Computed values

HSE06+D3(BJ) gives VNbO$_{5}$ [#129] (-0.75% uniaxial strain along [100]) a theoretical E$_{g}$^dir of 2.814 eV.
DFT (r2SCAN) gives Sr2HfPtO6 [C2/m] a theoretical E$_{g}$^dir of 2.137 eV.
HSE06+D3 gives Ca$_{2}$Al$_{2}$Te$_{5}$ [#164] (-0.8% biaxial strain in the (0001) plane) a theoretical E$_{g}$^dir of 1.132 eV, a strain energy of 1.007 meV per atom and an average of the two in-plane principal stresses (tension taken as positive) of -0.600 GPa.
hybrid DFT (HSE06) gives Na$_{2}$MgSnS$_{4}$ [#121] a theoretical E$_{g}$^dir of 3.539 eV and a directionally averaged hole effective mass (harmonic mean) of 0.791 m_0.
optB88-vdW gives K$_{2}$TaNbO$_{6}$ [#8] (+2% uniaxial strain along [001]) a theoretical E$_{g}$^dir of 2.723 eV.
DD-r²SCANH gives GeSn$_{2}$Zn$_{3}$O$_{6}$ [#99] (at 1 GPa) a theoretical E$_{g}$^dir of 3.078 eV.
DFT (PBEsol) gives Rb3NaAu2Sb2 [Pm] a theoretical E$_{g}$^dir of 0.877 eV.
hybrid DFT (HSE06) gives BiOF [#166] (on the lattice of HoOF) a theoretical E$_{g}$^dir of 4.458 eV, a Voigt–Reuss–Hill shear modulus of 44.08 GPa, an E$_{VRH}$ of 124.0 GPa, an elastic stiffness constant C$_{11}$ of 282.5 GPa, an elastic stiffness constant C$_{12}$ of 188.9 GPa and an elastic stiffness constant C$_{13}$ of 186.8 GPa. In experiments on unstrained BiOF (P4/nmm), the band gap is 3.4 eV.